In the lab, CaMgSiO4 (Pnma) shows a bulk modulus of 113 GPa (monticellite, single crystal, pressure derivative assumed 4, static compression XRD). Within r2SCAN0, monticellite (calcium magnesium orthosilicate) (Pnma) is found to have a bulk elastic modulus of 116 GPa.
Measurements on Pt2Si (I4/mmm) find a = 3.933, c = 5.91 Å (tetragonal). tetragonal diplatinum silicide was studied in HSE06 hybrid DFT, where its cell parameter a equals 3.945 Å and its c equals 5.899 Å.
When USi3 (Pm-3m) is measured, a = 4.04 Å (AuCu3 type, given as U-U distance). cubic uranium trisilicide (Pm-3m) was studied in MS2, where its cell parameter a equals 3.976 Å.
In the lab, Cr3Si (Pm-3n) shows a = 4.55 Å (Cr3Si type (A15)). Within LAK, Cr3Si (Pm-3n) is found to have a cell parameter a of 4.670 Å.
tetragonal Hf3Ge2 (P4/mbm) was studied in BLYP, where its mean atomic volume equals 19.8 Å3/atom.
cubic perovskite rubidium cobalt fluoride was studied in DFT-LDA (remark: the highest polar mode's), where its TO phonon frequency at Γ equals 429 1/cm.
Ba4Ga4SnSe12 (P-421c) was studied in PBE0, where its heat of formation equals -1.37 eV per atom.
Within HSEsol, Nd2Zr2O7 (Fd-3m) is found to have a highest zone-centre mode frequency (LO/TO splitting included) of 774 1/cm.